First-principles data

When a Cl atom (in Cl4Si2; bonded to Si; one of 4 alike) of the adsorbed product of the step O-H* + O-Si(SiCl3)Cl2* → (O)2Si(SiCl3)Cl* + HCl (earlier: Si2Cl6 binds at O-H and loses Cl as HCl; SiCl3 = trichlorosilyl) on a-SiO2 functionalized with OH at 4.1 groups/nm² (coverage 0.69 per nm²) is calculated with PBEsol ΔSCF on r2SCAN+rVV10 geometries (remark: not checked against measurements; one small patch, and a learned potential made the glass; the surface is metastable, as it has a lower form; the product may have lower forms), the core-level Cl 2p3/2 binding-energy shift (relative to Cl bonded to Si in gaseous Si2Cl6) is -0.75 eV. We ran RPBE ΔSCF on r2SCAN+rVV10 geometries on a Cl atom (bonded to Si) of intact adsorbed SiCl4 on bare Ru(0001) (coverage 0.99 per nm²) (remark: not checked against measurements; at best metastable, as a reacted form is lower; a charge-transfer final state, so the main line may lie higher) and found that its core-level Cl 2p3/2 binding-energy shift (relative to Cl bonded to Si in gaseous SiCl4, after adding the adsorbate-free surface's work function) is -1.12 eV. We ran PBEsol ΔSCF on r2SCAN+rVV10 geometries on a Cl atom (bonded to Sn; accepting an H bond from O; one of 4 alike) of intact adsorbed SnCl4 on hydroxylated α-Al2O3(0001), with 15.3 bridging OH per nm² (coverage 0.73 per nm²) (remark: not checked against measurements; a bond of the surface opens) and found that its core-level Cl 2p3/2 binding-energy shift (relative to Cl bonded to Sn in gaseous SnCl4) is -2.83 eV.